## rhombohedral NbAlC$_2$ (11$\bar{2}$0) (R$\bar{3}$m), 4.7 Å thick
PBEsol results
work function φ: 4.46 eV

## Pd$_6$La$_2$P, (0001)-oriented film, approximately 11 Å thick, indexed in the ordered unit cell, with Ni on the outermost Pd sites
r2SCAN results
work function φ: 3.56 eV

## Pt$_3$GeBi$_5$, (10$\bar{1}$0)-oriented film, approximately 11 Å thick, indexed in the ordered unit cell, with Sn on the outermost Bi sites
TASK results
work function φ: 4.13 eV

## tetragonal Cu$_4$Ni (110) (I4/m), 7.9 Å thick
LDA results
work function φ: 4.80 eV

## η-Mn3N2 (I4/mmm), (110) surface, 7.9 Å film
PBEsol results
remark: not the ground state
work function φ: 4.09 eV

## L12 InPt$_3$ (111) (Pm$\bar{3}$m), 11.5 Å thick
HSE06 results
work function φ: 4.85 eV

## trigonal Sn$_4$AgAuPd$_2$ (10$\bar{1}$0) (P$\bar{3}$m1), 10.8 Å thick
PBEsol results
work function φ: 4.30 eV

## orthorhombic RhW (100) (Pmma), 11.0 Å thick
rev-vdW-DF2 results
work function φ: 5.16 eV

## tetragonal FeLaGe$_3$ (100) (I4mm), 4.3 Å thick
PBEsol results
work function φ: 4.05 eV

## SrRh2SiGe (P4/nmm), (110) surface, 6.3 Å film
HSE06 results
work function φ: 3.55 eV

## orthorhombic InBa$_2$ (010) (Pnma), 8.8 Å thick
r2SCAN-L results
work function φ: 2.63 eV

## tetragonal CuMo (110) (P4/mmm), 7.2 Å thick
optB86b-vdW results
work function φ: 4.46 eV

## tetragonal InNi$_2$Lu$_2$ (100) (P4/mbm), 10.8 Å thick
optPBE-vdW results
work function φ: 3.42 eV

## In$_2$Pd$_7$Ba$_3$, (100)-oriented film, approximately 14 Å thick, indexed in the ordered unit cell, with Ga on the outermost In sites
v2-sregTM results
remark: doubtful: a label or description may not fit the structure that was computed
work function φ: 3.38 eV

## AlFe$_2$, (0001)-oriented film, film thickness ~10 Å, {111}-oriented with respect to the parent cubic axes
optB86b-vdW results
work function φ: 4.08 eV

## In$_2$IrSr, (001)-oriented film, roughly 8 Å in thickness, outermost In sites occupied by Cd
r2SCAN results
work function φ: 3.65 eV

## Hf2ZrC2N (P3m1), (11-20) surface, 9.8 Å film
r2SCAN+SOC results
work function φ: 3.23 eV

## orthorhombic V$_2$TiSi$_6$ (001) (C222), 19.1 Å thick
PBEsol results
work function φ: 4.29 eV

## ZnCuMg$_4$, (100)-oriented film, ca. 13 Å thick
LDA results
work function φ: 3.62 eV

## cubic NiIrSi (110) (F$\bar{4}$3m), 7.7 Å thick
v2-sregTM results
work function φ: 5.06 eV

## Fe2Co3Ge (P-3m1), (10-10) surface, 10.3 Å film
PBEsol results
work function φ: 4.38 eV

## monoclinic Sn$_3$TaS$_8$ (C2/m), 2D sheet, thickness of 2 layers
LDA results
work function φ: 5.75 eV

## cubic GaCoMo (110) (F$\bar{4}$3m), 5.9 Å thick
HSE06 results
work function φ: 4.35 eV

## rhombohedral ZnV$_2$N (11$\bar{2}$0) (R$\bar{3}$m), 8.6 Å thick
PBEsol results
work function φ: 3.85 eV

## LaMg$_3$, (0001)-oriented film, roughly 8 Å in thickness, outermost La sites occupied by Sc
SCAN+rVV10 results
work function φ: 3.76 eV

## tetragonal Pb$_5$Se$_2$Te$_3$ (100) (I4/mmm), 6.7 Å thick
HSE12 results
remark: doubtful
work function φ: 4.35 eV

## tetragonal NbZrSb (001) (I4/mmm), 14.9 Å thick
mBEEF results
work function φ: 3.48 eV

## rhombohedral PtCoGe$_4$ (11$\bar{2}$0) (R$\bar{3}$m), 6.1 Å thick
r2SCAN results
work function φ: 4.76 eV

## mitrofanovite Pt$_3$Te$_4$ (11$\bar{2}$0), 4.0 Å thick
MS-B86bl results
work function φ: 4.61 eV

## tetragonal AlNaSi (100) (P4/nmm), 10.3 Å thick
r2SCAN+D3(BJ) results
work function φ: 3.56 eV

## Zr2S3 (C2/m), (010) surface, 10.7 Å film
PBEsol results
work function φ: 4.19 eV

## YScRuAg (P4mm), (110) surface, 11.7 Å film
PBEsol results
work function φ: 3.64 eV